DFT results

| crystal | system | method | remark | standard Gibbs free energy change at 25 °C [kJ mol⁻¹] |
|---|---|---|---|---|
| aqueous conversion of [Zn(C2H8N2)(OH)(H2O)3]⁺ (octahedral, singlet, ligand bound by 2 amine N) to [Zn(C2H8N2)(OH)(H2O)2]⁺ (trigonal bipyramidal, singlet, ligand bound by 2 amine N) | balanced by liquid water; ligand, in any protonation state: ethylenediamine | ωB97M-V/SMD//B3LYP-D4 with 12 explicit outer waters and a learned potential's vibrations | not checked against measurements; unsure by about 10 kJ/mol | 5.0 |
| aqueous conversion of [Ce(C3H2O4)(OH)(H2O)6] (dodecahedral, doublet, ligand bound by 1 carboxyl O) to [Ce(C3H2O4)(OH)(H2O)4] (capped octahedral, doublet, ligand bound by 2 carboxyl O) | balanced by liquid water; ligand, in any protonation state: malonate | ωB97M-V/SMD//B3LYP-D4 with no outer waters | not checked against measurements | -14.1 |
| aqueous conversion of [Fe(H2NSO3)(H2O)5]²⁺ (octahedral, sextet, ligand bound by 1 sulfuryl O) to [Fe(H3NSO3)(OH)(H2O)4]²⁺ (octahedral, sextet, ligand bound by 1 sulfuryl O, protonated at amide N) | balanced by liquid water; ligand, in any protonation state: sulfamate | ωB97M-V/SMD//B3LYP-D4 with no outer waters | not checked against measurements | 10.9 |
| the aqueous conversion of [ZrCl(OH)(H2O)6]²⁺ (dodecahedral, singlet) to [ZrCl(OH)(H2O)4]²⁺ (octahedral, singlet) | balanced by liquid water | r²SCAN-D4/SMD//B3LYP-D4 with no outer waters | not checked against measurements | 11.1 |
| aqueous conversion of [Zn(C3H4N2)(H2O)5]²⁺ (octahedral, singlet, ligand bound by 1 ring N, protonated at ring N) to [Zn(C3H4N2)(H2O)4]²⁺ (trigonal bipyramidal, singlet, ligand bound by 1 ring N, protonated at ring N) | balanced by liquid water; ligand, in any protonation state: imidazole | r²SCAN-D4/SMD//B3LYP-D4 with no outer waters | not checked against measurements | 3.1 |
| aqueous conversion of [Ti(C2O4)(OH)2(H2O)2] (distorted octahedral, singlet, ligand bound by 2 carboxyl O) to [Ti(C2O4)(OH)2(H2O)] (trigonal bipyramidal, singlet, ligand bound by 2 carboxyl O) | balanced by liquid water; ligand, in any protonation state: oxalate | LC-ωPBE-D3(BJ)/SMD//B3LYP-D4 with no outer waters | not checked against measurements | 12.5 |
| aqueous conversion of [Cd(H2O)7]²⁺ (capped trigonal prismatic, singlet) to [Cd(H2O)6]²⁺ (octahedral, singlet) | atom balance closed with H2O(liq) | ωB97M-V/SMD//B3LYP-D4 with no outer waters | not checked against measurements | -4.4 |
| aqueous conversion of [RuF5(H2O)]²⁻ (octahedral, doublet) to [RuF5]²⁻ (square pyramidal, quartet) | atom balance closed with H2O(liq) | r²SCAN-D4/SMD//B3LYP-D4 with no outer waters | not checked against measurements | 22.3 |
| the aqueous conversion of [B(C4H4O6)(OH)] (trigonal planar, singlet, ligand bound by 2 alcohol O, protonated at carboxyl O ×2) to [B(C4H5O6)(OH)2] (trigonal planar, singlet, ligand bound by 1 alcohol O, protonated at alcohol O and carboxyl O ×2) | balanced by liquid water; ligand, in any protonation state: L-tartrate | ωB97M-V/SMD//B3LYP-D4 with no outer waters | not checked against measurements | 8.3 |
| the aqueous conversion of [MoO3F2(H2O)]²⁻ (distorted octahedral, singlet) to [MoO3F2]²⁻ (trigonal bipyramidal, singlet) | balanced by liquid water | r²SCAN-D4/SMD//B3LYP-D4 with no outer waters | not checked against measurements | -7.5 |
| aqueous conversion of [Co(C2H7NO)(H2O)4]²⁺ (octahedral, quartet, ligand bound by 1 alcohol OH and 1 amine N, protonated at coordinated alcohol O) to [Co(C2H7NO)(H2O)3]²⁺ (trigonal bipyramidal, quartet, ligand bound by 1 alcohol OH and 1 amine N, protonated at coordinated alcohol O) | balanced by liquid water; ligand, in any protonation state: ethanolamine | LC-ωPBE-D3(BJ)/SMD//B3LYP-D4 with no outer waters | not checked against measurements | 15.4 |
| aqueous conversion of [TiO(NO3)(OH)(H2O)3] (distorted octahedral, singlet, ligand bound by 1 O) to [Ti(NO3)(OH)3(H2O)2] (octahedral, singlet, ligand bound by 1 O) | balanced by liquid water; ligand, in any protonation state: nitrate | ωB97M-V/SMD//B3LYP-D4 with no outer waters | not checked against measurements | -7.8 |
| aqueous conversion of [Hf(C2H4NO2)2(OH)2(H2O)] (pentagonal bipyramidal, singlet, ligand bound by 2 amine N and 2 carboxyl O) to [Hf(C2H4NO2)(C2H5NO2)(OH)3] (octahedral, singlet, ligand bound by 1 amine N and 2 carboxyl O, protonated at amine N) | balanced by liquid water; ligand, in any protonation state: glycinate | LC-ωPBE-D3(BJ)/SMD//B3LYP-D4 with no outer waters | not checked against measurements | -2.0 |
| aqueous conversion of [CeF3(OH)]⁻ (tetrahedral, doublet) to [CeF3(OH)(H2O)2]⁻ (octahedral, doublet) | atom balance closed with H2O(liq) | r²SCAN-D4/SMD//B3LYP-D4 with no outer waters | not checked against measurements; Ce's f orbital was held fixed, which can move it by several kJ/mol | 0.4 |
| reaction [AlCl(OH)(H2O)4]⁺ (octahedral, singlet) → [AlCl(OH)(H2O)3]⁺ (trigonal bipyramidal, singlet) in water | balanced by liquid water | r²SCAN-D4/SMD//B3LYP-D4 with no outer waters | not checked against measurements | 12.7 |
| aqueous conversion of [Cu(C3H3O4)(H2O)2] (distorted T-shaped, singlet, ligand bound by 1 carboxyl O, protonated at carboxyl O) to [Cu(C3H3O4)(H2O)3] (tetrahedral, singlet, ligand bound by 1 carboxyl O, protonated at carboxyl O) | balanced by liquid water; ligand, in any protonation state: malonate | r²SCAN-D4/SMD//B3LYP-D4 with no outer waters | not checked against measurements | 9.6 |
| aqueous conversion of [MoO2(C4H3O6)(OH)(H2O)]²⁻ (octahedral, singlet, ligand bound by 1 alcohol O and 1 carboxyl O, protonated at alcohol O) to [MoO2(C4H3O6)(OH)]²⁻ (octahedral, singlet, ligand bound by 1 alcohol O and 2 carboxyl O, protonated at alcohol O) | balanced by liquid water; ligand, in any protonation state: L-tartrate | ωB97M-V/SMD//B3LYP-D4 with 12 explicit outer waters and a learned potential's vibrations | not checked against measurements; unsure by about 10 kJ/mol | 2.0 |
| aqueous conversion of [Fe(OH)4]²⁻ (tetrahedral, quintet) to [Fe(OH)4(H2O)]²⁻ (trigonal bipyramidal, quintet) | atom balance closed with H2O(liq) | ωB97M-V/SMD//B3LYP-D4 with 12 explicit outer waters and a learned potential's vibrations | not checked against measurements; unsure by about 10 kJ/mol | 7.0 |
| aqueous conversion of [Co(S2O3)(H2O)5] (octahedral, quartet, ligand bound by 1 S) to [Co(S2O3)(H2O)4] (octahedral, quartet, ligand bound by 1 S and 1 sulfuryl O) | balanced by liquid water; ligand, in any protonation state: thiosulfate | PBE0-D3(BJ)/SMD//B3LYP-D4 with no outer waters | not checked against measurements | 3.8 |
| aqueous conversion of [Cu(C2H3N3)(H2O)2]⁺ (T-shaped, singlet, ligand bound by 1 ring N, protonated at ring N) to [Cu(C2H3N3)(H2O)]⁺ (linear, singlet, ligand bound by 1 ring N, protonated at ring N) | balanced by liquid water; ligand, in any protonation state: 1,2,3-triazole | PBE0-D3(BJ)/SMD//B3LYP-D4 with no outer waters | not checked against measurements | -2.5 |
| aqueous conversion of [MoO2(OH)2(H2O)] (distorted trigonal bipyramidal, singlet) to [MoO2(OH)2(H2O)2] (octahedral, singlet) | atom balance closed with H2O(liq) | ωB97M-V/SMD//B3LYP-D4 with no outer waters | not checked against measurements | 10.7 |
| [TiCl(OH)<sub>3</sub>(H<sub>2</sub>O)<sub>2</sub>](aq) (distorted O<sub>h</sub>, singlet) → [TiCl(OH)<sub>3</sub>(H<sub>2</sub>O)](aq) (TBP, singlet) | atom balance closed with H2O(liq) | r²SCAN-D4/SMD//B3LYP-D4 with no outer waters | not checked against measurements | 4.9 |
| aqueous conversion of [Ce(NH2OH)(H2O)7]³⁺ (dodecahedral, doublet, ligand bound by 1 O on N, protonated at amine N) to [Ce(NH2OH)(H2O)8]³⁺ (capped square antiprismatic, doublet, ligand bound by 1 O on N, protonated at amine N) | balanced by liquid water; ligand, in any protonation state: hydroxylamine | PBE0-D3(BJ)/SMD//B3LYP-D4 with no outer waters | not checked against measurements | 2.4 |
| the aqueous conversion of [In(C5HF6O2)(H2O)4]²⁺ (octahedral, singlet, ligand bound by 2 carbonyl O) to [In(C5HF6O2)(H2O)6]²⁺ (square antiprismatic, singlet, ligand bound by 2 carbonyl O) | balanced by liquid water; ligand, in any protonation state: hexafluoroacetylacetonate | PBE0-D3(BJ)/SMD//B3LYP-D4 with no outer waters | not checked against measurements | 33.7 |